At the DFT-HSE06 level, GaAl3Sb3As in Pm, no. 6 (remark: doubtful: it includes the strain energy of another functional's geometry) shows an energy of mixing ΔE_mix (reference states: GaAl3Sb4 and GaAl3As4, both in space group Pm) of 22.22 meV/atom.